First-principles data

compound; space group; functional; result
La2RhGa5; Cmcm; r2SCAN; "interband part of Im ε(ω) at a photon energy of 0.5 eV 71; interband part of Im ε(ω) at a photon energy of 0.75 eV 59; interband part of Im ε(ω) at a photon energy of 1 eV 49; interband part of Im ε(ω) at a photon energy of 1.25 eV 40; interband part of Im ε(ω) at a photon energy of 1.5 eV 33; interband part of Im ε(ω) at a photon energy of 2 eV 23"
Mg5Pd3Ag; P63/mcm; r2SCAN; "interband part of Im ε(ω) at a photon energy of 3 eV 6.7; interband part of Im ε(ω) at a photon energy of 5 eV 3.3"
Y3RhTe; P21/m; r2SCAN+rVV10; "interband part of Im ε(ω) at a photon energy of 3 eV 9.6; interband part of Im ε(ω) at a photon energy of 5 eV 7.7"
SrAg4As2; R-3m; r2SCAN; "interband part of Im ε(ω) at a photon energy of 0.5 eV 9.3; interband part of Im ε(ω) at a photon energy of 0.75 eV 7.6; interband part of Im ε(ω) at a photon energy of 1 eV 5.3; interband part of Im ε(ω) at a photon energy of 1.25 eV 5.6; interband part of Im ε(ω) at a photon energy of 1.5 eV 8.5; interband part of Im ε(ω) at a photon energy of 2 eV 21"
LaCuIn2; I4/mmm; r2SCAN; "interband part of Im ε(ω) at a photon energy of 0.5 eV 53; interband part of Im ε(ω) at a photon energy of 0.75 eV 48; interband part of Im ε(ω) at a photon energy of 1 eV 57; interband part of Im ε(ω) at a photon energy of 1.25 eV 46; interband part of Im ε(ω) at a photon energy of 1.5 eV 35; interband part of Im ε(ω) at a photon energy of 2 eV 17"
SrPt2GaSi; P4/nmm; r2SCAN; "interband part of Im ε(ω) at a photon energy of 0.5 eV 46; interband part of Im ε(ω) at a photon energy of 0.75 eV 53; interband part of Im ε(ω) at a photon energy of 1 eV 45; interband part of Im ε(ω) at a photon energy of 1.25 eV 34; interband part of Im ε(ω) at a photon energy of 1.5 eV 27; interband part of Im ε(ω) at a photon energy of 2 eV 16"
La2MgIr5B2; P4/mbm; r2SCAN; "interband part of Im ε(ω) at a photon energy of 0.5 eV 62; interband part of Im ε(ω) at a photon energy of 0.75 eV 33; interband part of Im ε(ω) at a photon energy of 1 eV 23; interband part of Im ε(ω) at a photon energy of 1.25 eV 19; interband part of Im ε(ω) at a photon energy of 1.5 eV 20; interband part of Im ε(ω) at a photon energy of 2 eV 21"
HfZrCoNi; F-43m; r2SCAN; "interband part of Im ε(ω) at a photon energy of 3 eV 13; interband part of Im ε(ω) at a photon energy of 5 eV 13"
SrAgAuZn; R3m; r2SCAN; "interband part of Im ε(ω) at a photon energy of 3 eV 3.2; interband part of Im ε(ω) at a photon energy of 5 eV 3.9"
LaAu2InSn; P4/nmm; r2SCAN; "interband part of Im ε(ω) at a photon energy of 0.5 eV 50; interband part of Im ε(ω) at a photon energy of 0.75 eV 34; interband part of Im ε(ω) at a photon energy of 1 eV 21; interband part of Im ε(ω) at a photon energy of 1.25 eV 16; interband part of Im ε(ω) at a photon energy of 1.5 eV 18; interband part of Im ε(ω) at a photon energy of 2 eV 19"
LaRh6SiSb3; P-6m2; r2SCAN; "interband part of Im ε(ω) at a photon energy of 0.5 eV 31; interband part of Im ε(ω) at a photon energy of 0.75 eV 26; interband part of Im ε(ω) at a photon energy of 1 eV 20; interband part of Im ε(ω) at a photon energy of 1.25 eV 20; interband part of Im ε(ω) at a photon energy of 1.5 eV 24; interband part of Im ε(ω) at a photon energy of 2 eV 22"
SrIr2B2; Fddd; r2SCAN; "interband part of Im ε(ω) at a photon energy of 3 eV 16; interband part of Im ε(ω) at a photon energy of 5 eV 6.1"
TiRh5Ga2; I4/mmm; r2SCAN; "interband part of Im ε(ω) at a photon energy of 3 eV 21; interband part of Im ε(ω) at a photon energy of 5 eV 6.1"
YSc2Al2; Cmcm; r2SCAN; "interband part of Im ε(ω) at a photon energy of 0.5 eV 37; interband part of Im ε(ω) at a photon energy of 0.75 eV 26; interband part of Im ε(ω) at a photon energy of 1 eV 27; interband part of Im ε(ω) at a photon energy of 1.25 eV 29; interband part of Im ε(ω) at a photon energy of 1.5 eV 33; interband part of Im ε(ω) at a photon energy of 2 eV 26"
inverse Heusler Fe2MnGa; -; r2SCAN; "interband part of Im ε(ω) at a photon energy of 3 eV 13; interband part of Im ε(ω) at a photon energy of 5 eV 6.8"
NiRhPt2; I4/mmm; r2SCAN; "interband part of Im ε(ω) at a photon energy of 3 eV 14; interband part of Im ε(ω) at a photon energy of 5 eV 4.9"